Computed values

Formula & Symmetry & System & Method & Volume per atom [Å³ per atom] \\
\hline
chalcopyrite BCuSe$_{2}$ & I-42d & - & DFT (PBEsol) & 16.6 \\
Li3SrAlTe4 & P-43m & +2% biaxial strain in the (001) plane & DFT (LDA) & 30.5 \\
Co3PtNi3 & R3m & +2% uniaxial strain along [0001] & DFT (PBEsol) & 11.4 \\
Cs2HfCl6 & Fm-3m & - & SevenNet-l3i5 (machine-learned potential) & 34.5 \\
O$_{4}$TaTi & P-4m2 & - & DFT (PBE) & 10.5 \\
AlGaP$_{3}$Tl & Imm2 & - & DFT (PBEsol) & 22.3 \\
Zn3InGaO6 & R3m & at 3 GPa & WC & 11.7 \\
Ir$_{3}$Mn$_{3}$Sn$_{2}$ & P4mm & - & DFT (PBE) & 15.8 \\